r2SCAN meta-GGA gives PtPd2Tl (space group P4/mmm) a lattice constant a of 4.114 Å, a cell length c of 3.946 Å, a ρ_calc of 15.22 g/cm³, a mean distance to the closest neighbouring atom of 2.850 Å and an average nearest-neighbor distance around Pt (CN = 12) of 2.870 Å. evGW0@r2SCAN gives the (0001) surface of hexagonal LaH3O3 (space group P63/m) (5.7 Å film) (remark: doubtful) a calculated smallest direct gap of 7.320 eV. r2SCAN meta-GGA gives FeCoP4 (space group P2/m, no. 10) an electronic density of states near the Fermi level (within about 0.4 eV) of 0.228 states/eV per atom, a spin polarization near the Fermi level of 10.78 % and a maximum spin magnetic moment on a single atom of 0.476 μ_B. MACE-MPA-0 (machine-learned potential) gives In3PAs2 (space group P-3m1) a frequency of the lowest Γ-point optical mode (negative values denote imaginary frequencies) of 55.54 cm^-1. GW (G0W0@r2SCAN) predicts that K2FeC4O4 (space group Fddd) has a calculated largest Eg near the Fermi energy of 5.847 eV and a calculated gap between the highest occupied and lowest unoccupied levels of 5.847 eV. r2SCAN+rVV10 predicts that substitutional Re on the Mn site in Mn2Al (space group I4/mmm, no. 139) (1-in-18 replacement) has an electronic density of states near the Fermi level (within about 0.4 eV) of 0.760 states/eV per atom. r2SCAN+SOC predicts that substitutional La on the Ba site in Ba2MgPd4In3 (space group C222, no. 21) (1-in-6 replacement) (remark: doubtful: it includes the strain energy of another functional's geometry) has a substitution energy of -0.26 eV. r2SCAN+D3(BJ) gives a neutral Ag vacancy (14-fold site) in Sc5Ag4Al (space group P4/mmm, no. 123) (40-atom supercell, elemental reference states) (remark: doubtful: it includes the strain energy of another functional's geometry) a formation enthalpy of 1.68 eV. HSE06 hybrid DFT predicts that the MgV4S8 (001) surface (space group F-43m, no. 216) (slab thickness = 14.6 Å) (remark: doubtful: the cells may be in different spin or electronic states, so their differences needn't come from the stated change) has a maximum spin magnetic moment on a single atom of 1.725 μ_B. DFT-LDA predicts that a free-standing 2D crystal of VSn2S2Se4 (space group Cm, no. 8) (2L) has an electronic density of states near the Fermi level (within about 0.2 eV) of 0.416 states/eV per atom, a spin polarization near the Fermi level of 43.77 % and a maximum spin magnetic moment on a single atom of 0.615 μ_B. rev-vdW-DF2 predicts that substitutional As on the Te site (site 1 of 2) in Pb5S2Te3 (space group C2/m, no. 12) (1-in-9 replacement) has a substitution energy of 1.40 eV. Experimentally, BaO (Fm-3m) has a formation enthalpy of -133 kcal/mol (298 K). DFT-LDA gives NiAs-type barium oxide (remark: doubtful: it includes the strain energy of another functional's geometry) a ΔHf of -2.89 eV atom⁻¹. DFT-LDA gives a free-standing 2D crystal of HfSn2Se6 an electron affinity χ of 6.18 eV. r2SCAN+rVV10 gives the (001) surface of TiTa2Ge3Si3 (space group C2) (13.3 Å film) (remark: doubtful: it includes the strain energy of another functional's geometry) a γ_surf of 2.51 J m-2. DFT (PBEsol) gives substitutional Pb on the Hf site in HfNb5C3N3 (space group P3m1, no. 156) (1-in-4 replacement) a substitution energy of 7.88 eV. SOGGA11 predicts that Ca2Pt3CuAl4 (space group C222) has an electronic density of states near the Fermi level (within about 0.4 eV) of 0.490 states/eV per atom.